At the LDA level, TaVC2(10-10) surface (space group R-3m, no. 166) (5.2 Å thick) shows a work function Φ of 4.6 eV.